First-principles data

With r2SCAN, we obtain for Co4 Ga1 Ge1 Ti2 [R-3m] a log moment slope with log volume of 1.71 and a hydrostatic bulk modulus of 194 GPa.
With r2SCAN, we obtain for As1 Mn1 Ti1 [Pnma] a log moment slope with log volume of 2.33 and a hydrostatic bulk modulus of 113 GPa.
With r2SCAN, we obtain for Fe5 Sc1 [F-43m] a log moment slope with log volume of 1.00 and a hydrostatic bulk modulus of 127 GPa.
Calculations on In1 Sc3 Se1 [P21/m] with r2SCAN yield a log moment slope with log volume of 0.91 and a hydrostatic bulk modulus of 72.3 GPa.
With r2SCAN, we obtain for Nb1 Pd4 V1 [Pmmm] a log moment slope with log volume of 2.42 and a hydrostatic bulk modulus of 190 GPa.
With r2SCAN, we obtain for Co1 Cu1 Ti6 [I4/mmm] a log moment slope with log volume of 2.05 and a hydrostatic bulk modulus of 127 GPa.
With r2SCAN, we obtain for CrAu4 [I4/m] a log moment slope with log volume of 0.32 and a hydrostatic bulk modulus of 143 GPa.
Calculations on Al5 Co4 V1 [P4/mmm] with r2SCAN yield a log moment slope with log volume of 3.71 and a hydrostatic bulk modulus of 154 GPa.
Calculations on Co1 Fe1 Pt1 V1 [Pmmm] with r2SCAN yield a log moment slope with log volume of 1.39 and a hydrostatic bulk modulus of 184 GPa.
Calculations on Ni4 Pd1 Zr1 [F-43m] with r2SCAN yield a log moment slope with log volume of 2.13 and a hydrostatic bulk modulus of 200 GPa.
Calculations on La1 Ni9 Y2 [R-3m] with r2SCAN yield a log moment slope with log volume of 3.34 and a hydrostatic bulk modulus of 136 GPa.
With r2SCAN, we obtain for ZnMnAlS4 [Imma] a log moment slope with log volume of 0.40 and a hydrostatic bulk modulus of 88.4 GPa.
Calculations on Cd1 Nd1 [Pm-3m] with r2SCAN (remark: 4f moments left out) yield a log moment slope with log volume of 0.41 and a hydrostatic bulk modulus of 52.1 GPa.
Calculations on ScVCo [Imma] with r2SCAN yield a log moment slope with log volume of 17.6 and a hydrostatic bulk modulus of 113 GPa.
Calculations on C2 Zr3 [P-3m1] with r2SCAN yield a log moment slope with log volume of 2.77 and a hydrostatic bulk modulus of 144 GPa.
With r2SCAN, we obtain for As3 Sc10 Se3 [P-62m] a log moment slope with log volume of 1.59 and a hydrostatic bulk modulus of 90.5 GPa.